DFT results

1. K2ThCl6 (P-62m): DFT (PBEsol) (remark: with a line 81% as strong at 193 cm⁻¹) position of the strongest Raman peak above 50 cm⁻¹ 257 1/cm
2. InSbS4 (P2/m, #10): r2SCAN+rVV10 position of the strongest Raman peak above 50 cm⁻¹ 313 1/cm, Raman efficiency of the most intense line above 50 cm⁻¹ 17350.6 10⁻⁹ per cm and steradian, total Raman scattering efficiency above 50 cm⁻¹ (excluding LO modes) 29426.8 10⁻⁹ per cm and steradian, area of the most intense Raman band as a percentage of the total spectral area 59 %, ω_max(Γ) without LO-TO splitting 341 1/cm
3. Zn2SiF6 (Pa-3, #205): DFT (r2SCAN) (remark: with a line 86% as strong at 76 cm⁻¹) position of the strongest Raman peak above 50 cm⁻¹ 170 1/cm